[PBEsol + a Boltzmann-Landauer line model] polycrystalline C54 TiSi2 interconnect line with a 1 nm nonconducting liner, aspect ratio 2, 295 K, diffuse walls, grain length = line width (remark: not checked against measurements; some of the line model's inputs missed their lab checks): resistance per length (8 nm wide trench) = 6580 Ω/μm, resistance per length (10 nm wide trench) = 3110 Ω/μm, resistance per length (15 nm wide trench) = 880 Ω/μm, resistance per length (20 nm wide trench) = 383 Ω/μm, resistance per length (50 nm wide trench) = 35.0 Ω/μm, resistance per length (12 nm wide trench) = 1740 Ω/μm
[DD-PBE0 on HSE06 geometries] C (No. 227), Cl at a substitutional site (Cl_C), charge 0, spin 3/2, about C2v symmetry, nucleus: Cl with 4 C at 1.72 to 2.05 Å, part of the defect, 2.05 Å from the atom with the most spin (remark: the ground state is unsure): quadrupole coupling eQVzz/h of ³⁵Cl = -55.7 MHz, net spin on the atom (in its Voronoi cell) = 0.573 electrons
[DFT (LDA)] Ruddlesden-Popper Sr5Ti4O13, stress-free, space group Ccce, the ideal Ruddlesden-Popper cell's axes a ≤ b (remark: not checked against measurements; functionals disagree on whether it's polar; the soft mode is very sensitive to the pseudopotentials): ionic polarization from formal charges = 0.0 μC/cm²
[r2SCAN + a Boltzmann size-effect model] full-Heusler LiRhGa₂, monocrystalline with (111) top facet, current flow in the plane of that facet and normal to [101̄], zero surface specularity (remark: not checked against measurements; its bulk resistivity comes from a calculation that missed its lab check): square-wire resistivity at 295 K (5 nm wide) = 31.7 μΩ cm, square-wire resistivity at 295 K (10 nm wide) = 23.8 μΩ cm, square-wire resistivity at 295 K (20 nm wide) = 20.0 μΩ cm
[DFT-r2SCAN] α-Al₂O₃ (No. 167), Ca-H pair (Ca_Al–Hᵢ), C1 geometry, q = +1: bond length H-O (at the defect) = 0.994 Å, distance H···O (to the nearest acceptor that the defect's H faces) = 1.745 Å, net spin moment = 1 μB
[r2SCAN+rVV10] clean Si(001)-2×1, calculated in a cell of four dimers, neutral Ge atom on Si's site, cell area 1.18 nm² (remark: its k-points omit Γ, so the gap may be too wide): highest occupied level of the slab (with Ge in the sixth atomic layer, relative to vacuum) = -5.33 eV, lowest unoccupied level of the slab (with Ge in the sixth atomic layer, relative to vacuum) = -4.88 eV, highest occupied level of the slab (with Ge in the ninth atomic layer, relative to vacuum) = -5.33 eV, lowest unoccupied level of the slab (with Ge in the ninth atomic layer, relative to vacuum) = -4.88 eV
[DFT-HSE06] near-interfacial H_i defect in an a-Al₂O₃/a-InGaZn₄O₇ stack, within amorphous Al₂O₃, 4.0 Å off interface 1, attached to 1 O in charge state q = +1, to 2 Al in charge state q = -1 (remark: one site in one model): net spin moment (charge state -1) = 0.00 μB, length of the H atom's shortest bond, to Al (charge state -1) = 1.735 Å, intrinsic atomic orbital (IAO) charge of the H atom (charge state -1) = -0.27 e
[PBEsol + non-self-consistent spin-orbit coupling on rescaled r2SCAN geometries] Ir (No. 225), self-supporting film (orientation (111), thickness 0.44 nm), d = 2 ML, current parallel to [12̄1], T = 300 K (remark: not checked against measurements): ballistic conductance per width = 11.5 G₀/nm, ballistic conductance per cross-sectional area = 2.01 ×10¹⁵ S/m², ratio to the bulk's ballistic conductance per area = 1.05, ratio to the bulk's conductivity (at the same constant relaxation time) = 0.705
[DFT-r2SCAN] O vacancy decorated with 2 H atoms near the amorphous SiO₂/amorphous InGaZnO₄ interface, in the amorphous SiO₂, 0.3 Å away from interface 1 (remark: one site in one model; a nearby site is lower; a lower state of another sort isn't counted; binding against interstitial H probably comes from the glass's unlike sites, not an attraction; not checked against measurements): binding energy (positive if bound) relative to 2 separate atoms of interstitial H 4.1 Å into the amorphous SiO2 (Fermi level at mid-gap of amorphous InGaZnO4) = 0.84 eV
[HSE06 ΔSCF] amorphous Al2O3 on amorphous InGa3Zn2O8, O atom (bonded to 1 H at 0.97 Å, 1 Ga at 1.86 Å and 1 In at 2.31 Å; bonded to the added H; 3.8 Å into the amorphous InGa3Zn2O8 from the interface) at a Ga vacancy with added 2 H (charge -1; 2.4 Å into the amorphous InGa3Zn2O8 from the interface) in a stack (remark: atoms' shifts narrowly missed their lab check; one small model of the interface; includes a wider rearrangement of the stack): core-level O 1s binding-energy shift (relative to the same atom without the defect) = 0.96 eV
[LAK on r2SCAN geometries] amorphous 3:1:2 indium-gallium-zinc oxide, O atom (bonded to 1 In and 2 Zn; 3.43 Å from the defect) at an O vacancy (charge 0; the missing O was bonded to 1 In, 1 Ga and 2 Zn; nearest metals In at 1.4 Å, Zn at 1.8 Å, Zn at 2.6 Å, Ga at 3.0 Å and Ga at 3.6 Å) (remark: such values missed their lab check; a learned potential made the glass): quadrupole coupling C_Q of ¹⁷O = 2.91 MHz
[HSE06 band edges on the r2SCAN+rVV10 line-up] short-circuited W(110)/Pca2_1-Hf₀.₅Zr₀.₅O₂(001)/W(110) heterostructure, 8 cation planes thick, ordered alloy, bcc W strained to fit the film, abrupt single-domain model, polarization counted from cubic fluorite, with 1/2 O removed for each outermost cation at its top interface, polarized away from the top interface (remark: this method missed its lab check): electron barrier (interface that the polarization points away from) = 2.04 eV, electron barrier (interface that the polarization points toward) = 2.34 eV, hole barrier (interface that the polarization points away from) = 3.74 eV, hole barrier (interface that the polarization points toward) = 3.44 eV
[r2SCAN-D4//ωB97X-D3(BJ)] the gas-phase dissociative ionization e⁻ + TiF4(NHMe2) → TiF4 + HNMe2⁺ + 2 e⁻ (remark: not checked against measurements): thermochemical threshold energy at 0 K = 8.91 eV
[r2SCAN with semicore states] InGaZnO₄ quenched into the amorphous state at 3 K ps⁻¹, Ga atom (bonded to 4 O at 1.80 to 1.87 Å), pristine, quenched model 5 (remark: such values missed their lab check; a learned potential made the glass): quadrupole coupling C_Q of ⁷¹Ga = 18.4 MHz
[r2SCAN+rVV10] H-Si(111) surface with each top Si atom singly terminated, etch step (*Si)3Si• + NF3(g) → (*Si)3SiF + NF2(g) (the dangling bond taking F from NF3), cell area 1.15 nm² (remark: this method missed its lab check on barriers; semilocal DFT tends to lower or remove radicals' barriers): activation barrier (from the adsorbed state) = 0.15 eV, transition-state energy (relative to the separated reactants) = -0.02 eV, reverse barrier (from the adsorbed products) = 3.36 eV, overall barrier (largest rise from any state to a later one, desorption included) = 0.15 eV
[DFT-r2SCAN] S at the asymmetric 35.4° grain boundary (1 -4 1)/(-11 -4 5) (Σ27) in L12 Al3Sc, lowest arrangement found, 1.88 solute atoms per nm² (remark: not checked against measurements; the solute changed the boundary's structure; a lower structure may exist): segregation energy from its most stable site in bulk Al3Sc (negative if bound) (mean per solute atom) = -3.81 eV
[scalar-relativistic r2SCAN] two-atom system of uncharged Tl and Bi in free space, lowest electronic state found, relative to the separated-atom limit (remark: not checked against measurements): interaction energy (0.45 Å apart) = 8603.5 eV, interaction energy (0.5 Å apart) = 6044.1 eV, interaction energy (0.6 Å apart) = 3250.7 eV, interaction energy (0.7 Å apart) = 1878.1 eV, interaction energy (0.8 Å apart) = 1126.8 eV, interaction energy (0.9 Å apart) = 698.8 eV
[B3LYP-D4/C-PCM] intermediate (INT) along the aqueous-phase pathway for Mo–O bond breaking by Cl⁻ in the MoO₂(OH)-OMoO₂OH cluster model of MoO₃, 3 further explicit waters, etchant at 1 mol/L, a path on which the metal first binds the new group; at this point: with the bond whole and a new group other than water on the metal: Mo-O distance (bond to the leaving group) = 1.893 Å, Mo-Cl distance (new bond) = 2.499 Å, angle between the new bond and the bond to the leaving group = 161 degrees
[optB86b-vdW on r2SCAN geometries] MoSi₂ (No. 139), Tiᵢ migration (remark: not checked against measurements): migration barrier (within the (001) plane) = 1.11 eV, migration barrier (in all three dimensions) = 2.83 eV
[PBEsol on r2SCAN+rVV10 geometries] W(110)/wz-Al₀.₆₇Sc₀.₃₃N(0001)/W(110) heterostructure under short-circuit conditions, 6-cation-plane alloy film, zigzag-chain minority-cation order, W (bcc) strained to match, abrupt contacts, single-domain state (remark: the same calculation in HSE06 missed its lab check; the film is so thin that its interfaces distort its middle): electron barrier (interface that the polarization points away from) = 0.67 eV, electron barrier (interface that the polarization points toward) = 1.23 eV, hole barrier (interface that the polarization points away from) = 2.16 eV, hole barrier (interface that the polarization points toward) = 1.59 eV
[harmonic transition-state theory on rev-vdW-DF2] the reaction CH3C(C)CH2* + O* → CH3C(C)CH* + OH* on W(110) (remark: this method missed its lab check on barriers): log10 of the forward rate constant in s⁻¹ (200 °C, per site at unit coverages) = 0.7, log10 of the forward rate constant in s⁻¹ (300 °C, per site at unit coverages) = 2.9, log10 of the forward rate constant in s⁻¹ (400 °C, per site at unit coverages) = 4.5, log10 of the backward rate constant in s⁻¹ (300 °C, per site at unit coverages) = 8.4
[r2SCAN ΔSCF on r2SCAN+rVV10 geometries] bare NiSi(010), in the setting Pnma, whose b is the shortest axis, F atom (bonded to Si of the surface; one of 3 alike) of reacted NF3 (split into N (on Ni and Si) and 3 × F (on Si)), coverage 0.89 per nm² (remark: not checked against measurements; the thin slab distorts; the surface is metastable, as it has a lower form; other products may be lower): core-level F 1s binding-energy shift (relative to F bonded to N in gaseous NF3, after adding the adsorbate-free surface's work function) = -5.09 eV, initial-state part of the F 1s shift (relative to F bonded to N in gaseous NF3, after adding the adsorbate-free surface's work function) = -2.34 eV, final-state (screening) part of the F 1s shift (relative to F bonded to N in gaseous NF3, after adding the adsorbate-free surface's work function) = -2.75 eV
[scalar-relativistic r2SCAN] an isolated pair of neutral Nb and Sn atoms, lowest electronic state found, positive if the Sn end is positive: dipole moment (2.4 Å apart) = -2.67 D
[r2SCAN+rVV10] wurtzite AlN with 16.7% Mg and 16.7% Zr on the cation sublattice, (0001) film, +2% biaxial strain, one Al₃₂Mg₈Zr₈N₄₈ SQS (remark: this method missed its lab check): electromechanical coupling kt² = 28.4 %
[DFT-r2SCAN] interstitial Ru in amorphous HfAl₂O₅, charge state q = +2, electron chemical potential at midgap, average over the cells' most stable sites (remark: not checked against measurements; a learned potential made the glass; the glass settled further in some cells): solution energy (against bulk Ru) = 2.62 eV, solution energy (against a free Ru atom) = -3.66 eV
[B2GP-PLYP-D3(BJ)//ωB97X-D3(BJ)] gas-phase dissociative electron attachment e⁻ + AsH2(OEt) → AsH(OEt)⁻ + H (remark: not checked against measurements): thermochemical threshold energy at 0 K = 1.93 eV
[r2SCAN-D4//ωB97X-D3(BJ)] O⁻ formation from gaseous SeOF₄ by electron-induced ion-pair dissociation, leaving SeF₄⁺ (remark: not checked against measurements): thermochemical threshold energy at 0 K = 12.65 eV
[ωB97M-V//ωB97X-D3(BJ)] gas-phase dissociative ionization e⁻ + Se(NMe2)(OH) → Se(OH) + NMe2⁺ + 2 e⁻ (remark: not checked against measurements; a ground state's spin is unsure; the ion is taken intact, though it has a lower isomer): thermochemical threshold energy at 0 K = 11.03 eV
[scalar-relativistic PBE0] two-atom system of uncharged Cu and Br in free space, lowest electronic state found, relative to the separated-atom limit (remark: not checked against measurements): interaction energy (2 Å apart) = -3.108 eV
[ωB97M-V//PBE0-D3(BJ)] gas-phase reaction AlEt3(NMe3) → AlEt3 + NMe3 (remark: this method missed its lab check): bond dissociation enthalpy at 298 K = 115.9 kJ/mol, Gibbs energy of reaction at 298 K and 1 bar = 61 kJ/mol, Gibbs energy of reaction at 500 K and 1 bar = 24 kJ/mol, Gibbs energy of reaction at 700 K and 1 bar = -12 kJ/mol
[RPBE-D3//r2SCAN+rVV10] AlCl₃ on a fluorinated bixbyite Y₂O₃(111) slab with 3.1 F in bridging sites per nm², associative (non-dissociative) adsorption at 0.52 nm⁻² (remark: not checked against measurements; counts from the monomer, though the vapour can be largely dimers): adsorption energy (negative if bound) = -2.97 eV
[r2SCAN+rVV10] centrosymmetric orthorhombic Hf₀.₅Zr₀.₅O₂ (space group Pbcn) with 6.25% of the cations replaced by Sn and 1.56% of the O sites left vacant without charge compensation, cell and ions relaxed to zero stress, single Hf₁₅Zr₁₅Sn₂O₆₃ SQS cell (remark: not checked against measurements): shortest edge of the pseudocubic cell = 4.957 Å, middle edge of the pseudocubic cell = 5.191 Å, longest edge of the pseudocubic cell = 5.662 Å